At the ωB97M-V//ωB97X-D3(BJ) level, the process SiH3(CF3)(g) + e⁻ → SiH2(CF3)⁺(g, rearranged) + H(g) + 2e⁻ (remark: not checked against measurements) shows a thermochemical threshold energy at 0 K of 10.57 eV.

At the B2GP-PLYP-D3(BJ)//ωB97X-D3(BJ) level, the gas-phase dissociative ionization e⁻ + SiCpCl → SiCp⁺ + Cl + 2 e⁻ (remark: not checked against measurements) shows a thermochemical threshold energy at 0 K of 9.44 eV.

At the CCSD(T)//ωB97X-D3(BJ) level, the gas-phase dissociative ionization e⁻ + GaMeBr → GaBr⁺ + CH3 + 2 e⁻ (remark: not checked against measurements) shows a thermochemical threshold energy at 0 K of 10.46 eV.

According to ωB97M-V//ωB97X-D3(BJ), the gas-phase dissociative ionization e⁻ + ZnCl(NMe2) → ZnCl + NMe2⁺ + 2 e⁻ (remark: not checked against measurements; unsure, as CCSD(T) disagrees; a ground state's spin is unsure; the ion is taken intact, though it has a lower isomer) has a thermochemical threshold energy at 0 K of 11.64 eV.

At the B2GP-PLYP-D3(BJ)//ωB97X-D3(BJ) level, the gas-phase dissociative ionization e⁻ + Me2C=CH2 → CH3C(CH2)2⁺ + H + 2 e⁻ (parent molecule: isobutene) (remark: this method's mean absolute error is over its lab check's limit) shows a thermochemical threshold energy at 0 K of 11.46 eV.

According to r2SCAN-D4//ωB97X-D3(BJ), electron attachment to an isolated Ir(PF3)4 molecule with dissociation into neutral Ir(PF3)3 and the PF3⁻ anion (remark: not checked against measurements) has a thermochemical threshold energy at 0 K of 2.07 eV.

At the ωB97M-V//ωB97X-D3(BJ) level, the gas-phase dissociative electron attachment e⁻ + AlCl2(NSi2H6) → AlCl2⁻ + NSi2H6 (remark: not checked against measurements) shows a thermochemical threshold energy at 0 K of 2.42 eV.

At the B2GP-PLYP-D3(BJ)//ωB97X-D3(BJ) level, the gas-phase dissociative ionization e⁻ + MeNO2 → NO2⁺ + CH3 + 2 e⁻ (parent molecule: nitromethane) (remark: this method's mean absolute error is over its lab check's limit) shows a thermochemical threshold energy at 0 K of 11.94 eV.

According to r2SCAN-D4//ωB97X-D3(BJ), the electron-induced dipolar dissociation of gaseous IrF2Cl into F⁻ and IrFCl⁺ (remark: not checked against measurements) has a thermochemical threshold energy at 0 K of 10.23 eV.

At the PBE0-D3(BJ)//ωB97X-D3(BJ) level, the gas-phase dissociative ionization e⁻ + Fe(OH)(Me-amd) → Fe(Me-amd)⁺ + OH + 2 e⁻ (Me-amd: N,N'-dimethylacetamidinato) (remark: not checked against measurements) shows a thermochemical threshold energy at 0 K of 10.44 eV.

At the CCSD(T)//ωB97X-D3(BJ) level, the gas-phase dissociative ionization e⁻ + SiMe(OSiH3) → Si(OSiH3)⁺ + CH3 + 2 e⁻ (remark: not checked against measurements) shows a thermochemical threshold energy at 0 K of 9.38 eV.

At the B2GP-PLYP-D3(BJ)//ωB97X-D3(BJ) level, dissociative ionization of gas-phase CoCl(CO) by electron impact to give Co(CO)⁺ + Cl + 2e⁻ (remark: not checked against measurements) shows a thermochemical threshold energy at 0 K of 11.55 eV.